Within hybrid DFT (HSE06), the B–B complex (B_Mg–B_Mg) in magnesia (charge +1, spin 1/2, about C2 symmetry, nucleus: Mg with 6 O at 2.00 to 2.15 Å and 1 B at 2.43 Å, 2.43 Å from the atom with the most spin, mean of 2 alike) (remark: this charge is never the stable one) is found to have a ²⁵Mg NQCC of -5.52 MHz, an EFG asymmetry parameter η of 0.06 and a net spin within the atom's Voronoi cell of 0.002 electrons. The Y–Mg complex (Y_Al–Mg_Al) in aluminum nitride (charge +1, spin 1, about C1 symmetry, nucleus: Mg with 4 N at 1.96 to 2.11 Å, part of the defect, 2.1 Å from the atom with the most spin) was studied in hybrid DFT (HSE06), where its ²⁵Mg NQCC equals -16.6 MHz, its EFG asymmetry parameter η equals 0.62, its net spin within the atom's Voronoi cell equals 0.034 electrons, its s-orbital spin population in the atom's PAW sphere equals -0.003 electrons, its integrated p spin density inside the atomic PAW sphere equals 0.011 electrons and its atomic d spin population ρ_d (PAW sphere) equals 0.007 electrons.